Simulation summary

Task: estimate the PBEsol result for Ga2Ir2MgSc(11-20) surface (P-3m1) (8.7 Å thin film).
Answer: E_surf 1.71 J/m²